Simulation summary

According to HSE06, Cu1 Mg4 O10 V2 (P1, triclinic) has a largest atomic moment of 0.73 μB and a lead of parallel spins over the best other order of -2 meV per magnetic atom. According to r2SCAN, Fe1 Ru4 Ta3 (Pbam, orthorhombic) has a shear modulus of 101 GPa and a Young's modulus of 267 GPa. At the r2SCAN level, c-BN shows a shear modulus of 402 GPa and a Young's modulus of 897 GPa. Measurements on BN (F-43m) find a shear modulus of 405 GPa (cubic, polycrystal, 298 K, binderless sintered, grain size 2-12 um) and a Young's modulus of 909.05 GPa (cubic, 298 K, isotropic aggregate average from single-crystal elastic constants). According to r2SCAN, CrFeAl (P3m1) has a bulk modulus of 74 GPa. According to r²SCAN+U, KCuCl3 (Pnma) has a formation energy of -1.34 eV/atom. Experiment gives KCuCl3 (P21/c) a formation enthalpy of -667 kJ/mol (single crystal, 298.15 K). According to r2SCAN, SrSn2Sb2As4 (P3m1) has a density of 5.90 g/cm³, an energy above competing phases of 22 meV/atom, a cohesive energy of 3.11 eV/atom and a states at Fermi level of 0.05 per eV per atom. At the DD-r²SCANH with spin-orbit coupling level, Na1 Nb1 O3 (P6₃/mmc, hexagonal) shows a calculated band gap of 4.06 eV. When Na1 Nb1 O3 (perovskite, Pbcm) is measured, the band gap is 3.3 eV. According to PBEsol+DMFT at 600 K with a fixed double counting, paramagnetic, Nb1 Se6 V1 (P2₁/m, monoclinic) (double counting: fixed, bands: pbesol, kelvin: 600) has a paramagnet's gap by DMFT of 0.0 eV, a mass enhancement by DMFT of 1.19, an electronic heat capacity coefficient γ by DMFT, per formula unit of 8.2 mJ/(mol K²), a paramagnet's largest lasting local moment along one axis by DMFT of 0.41 μB and a largest instantaneous local moment along one axis by DMFT of 1.87 μB. At the r2SCAN level, Si3 V2 Zn1 (P4/mmm, tetragonal) shows a magnetic moment of 0.00 μB/atom. According to r²SCAN+U, Ni1 O3 Sr1 Zn1 (Pmc2₁, orthorhombic) has a calculated least direct gap of 2.20 eV. According to r2SCAN, Al1 Ir2 Mn3 (Fd3̄m, cubic) has a shear modulus of 66 GPa and a Young's modulus of 172 GPa. According to r²SCAN+rVV10, Al1 As1 Ni1 Se1 (Pca2₁, orthorhombic) has a largest atomic moment of 0.51 μB, a magnetisation of 0.00 T, a size of the spin polarisation at Fermi level of 0.00 % and a lead of parallel spins over the best other order of -14 meV per magnetic atom. At the r2SCAN level, Cu1 Ni4 Pd4 (I4/mmm, tetragonal) shows a volume of 12.7 Å³/atom. At the r2SCAN level, Mo2 N3 Sc1 (Cmcm, orthorhombic) shows a calculated band gap of 0.00 eV. According to r2SCAN, Al24 Mn1 Ti7 (P4mm, tetragonal) has a calculated band gap of 0.00 eV. At the r2SCAN level, F15 H2 N1 O1 Rb4 Ti2 (P1, triclinic) shows a volume of 15.0 Å³/atom. According to r2SCAN, the Ge4 Mn3 Mo1 Sm2(010) surface (C222, orthorhombic) has a work function of 2.57 eV. At the r2SCAN level, N3 Ta1 Zr1 (P6/mmm, hexagonal) shows a magnetic moment of 0.00 μB/atom. At the PBEsol level, the B1 Fe1 Mn1(101̄2) surface (P6₃mc, hexagonal) (ISPIN = 1) shows a surface energy of 3.61 J/m2. At the r2SCAN level, B2 Co1 Mn1 W2 (Pmn2₁, orthorhombic) shows a density of 13.39 g/cm³, an energy above competing phases of 51 meV/atom, a cohesive energy of 6.39 eV/atom and a states at Fermi level of 0.36 per eV per atom. At the AFQMC on cohesion (with the RPA's size correction) level, SrPb(SeO4)2 (I-4) shows a cohesive energy by AFQMC of 4.18 eV per atom and a share of the cohesive energy that comes from correlation of 54 %. At the r²SCAN+rVV10 level, Al1 As4 Mn3 Mo1 (Cmc2₁, orthorhombic) shows a formation energy of -0.38 eV/atom. According to r²SCAN+rVV10, Ag2 Al1 Ga1 Te4 (I4̄, tetragonal) has a bulk modulus of 49 GPa. According to r²SCAN+rVV10, P2 Ru1 Zr1 (C2/m, monoclinic) has a density of 6.44 g/cm³, an energy above competing phases of 184 meV/atom, a cohesive energy of 5.88 eV/atom and a states at Fermi level of 0.52 per eV per atom.